Within r²SCAN+rVV10//rev-vdW-DF2, atomic Si adsorbed on Mo(110) precovered with 11.4 Si per nm² (1.75 nm² cell) (remark: the same calculation in rev-vdW-DF2 missed its lab check on clean surfaces; the clean surface's cell may differ in width) is found to have a change in adsorption energy from the clean surface (positive if weaker) of 0.25 eV.